When a monoclinic Cr3Se4(110) slab (10.5 Å film) is calculated with RPBE, the net magnetization is 1.43 μB per atom.
We ran DFT-r2SCAN on a TiAu2(001) slab (No. 139) (16.9 Å film) and found that its net magnetization is 0.28 μB per atom.